[EV93] CFN (Imm2): computed lowest direct bandgap = 6.408 eV
[TM] arsenopyrite-type IrN2, -2.25% equibiaxial strain in (100): computed lowest direct bandgap = 1.001 eV
[HSE12s] C10H14N4O3 (P-1): computed lowest direct bandgap = 3.611 eV
[DFT-r2SCAN] RhBiSe (P213), +3% (111) biaxial strain, out-of-plane dimension fixed: computed lowest direct bandgap = 0.734 eV
[DFT-PBEsol] Ge (P43212), +3% (100) biaxial strain, out-of-plane dimension fixed: computed lowest direct bandgap = 0.190 eV
[DD-RSH-CAM] HfS2 (Pca21): computed lowest direct bandgap = 2.177 eV
[DFT-HSE06] TaVP2O10 (P4mm), at 6 GPa: computed lowest direct bandgap = 3.196 eV, optical transition energy (median) = 9.300 eV
[PBEsol0] ordered Ga0.5Al0.5Te0.375Se0.125S0.5 (P3m1): computed lowest direct bandgap = 2.405 eV
[DFT (LDA)] K5HBr4 (R-3m): computed lowest direct bandgap = 3.284 eV
[DFT-r2SCAN] ordered PbS0.2Te0.4Se0.4 (Imm2), ε = +1.5% along [010], all other strain components zero: computed lowest direct bandgap = 0.736 eV
[r²SCAN+D3(BJ)] C4H5IN2O (P-1): computed lowest direct bandgap = 3.922 eV
[DFT-HSE06] Cs2InBiI6 (Fm-3m), +1.5% biaxial strain in the (111) plane: computed lowest direct bandgap = 1.031 eV, strain energy per atom = 0.969 meV atom⁻¹, direction-averaged in-plane stress σip (positive for tension) = 0.195 GPa
[DFT-HSE06] WS2, nanosheet, biaxial in-plane strain ε = -0.5%: computed lowest direct bandgap = 2.325 eV
[evGW0@PBEsol] Mo3S4Se2 (Cm), at 2 GPa: computed lowest direct bandgap = 1.563 eV
[mTASK] SiP2O7 (P63/m): computed lowest direct bandgap = 9.136 eV
[sX-LDA] AlB2N3 (P63mc): computed lowest direct bandgap = 6.362 eV, optical transition energy (median) = 11.80 eV
[DFT-HSE06] LaF3 (P63/mmc), uniaxial strain ∥ [0001]: +1%: computed lowest direct bandgap = 9.644 eV, optical transition energy (median) = 14.97 eV [experiment: unstrained LaF3 (P-3c1): band gap = 10.0 eV (approximate value)]
[DD-PBE0+SOC] HfSn3O8 (P422): computed lowest direct bandgap = 3.595 eV, optical transition energy (median) = 10.61 eV
[evGW@r²SCAN] SrAg2GeS2Se2 (P1), -3% (010) biaxial strain, out-of-plane dimension fixed: computed lowest direct bandgap = 1.221 eV
[DFT-HSE06] double perovskite Ba2YSbO6, shear strain of +2.25% between the [110] and [001] directions: computed lowest direct bandgap = 5.735 eV, strain energy per atom = 1.769 meV atom⁻¹, τ = 1.695 GPa
[HSE03] Mg2TiO4 (I4/mmm): computed lowest direct bandgap = 3.334 eV
[vdW-DF-C09] ordered In0.25Ga0.75S (R3m), 2 GPa: computed lowest direct bandgap = 1.240 eV
[DFT-r2SCAN] NbFeSb (P63mc), using the HfFeSb cell parameters (remark: doubtful: the gap is so narrow that the bands may be crossed or inverted): computed lowest direct bandgap = 0.189 eV
[evGW0@r²SCAN] MgAl10O16 (R3m), uniaxial strain ∥ [1-100]: +1.6%: computed lowest direct bandgap = 7.924 eV